Calculated properties

protolytic cleavage of a ligand from MoCl5 by (CH3)2NNH2 yielding Mo(CH3N(CH3)NH)Cl4 and HCl in the gas phase | ωB97X-D3(BJ) | ΔS_rxn at 298 K and 1 bar -29.2 J/(mol K) | zero-point energy correction to the reaction enthalpy -12.0 kJ/mol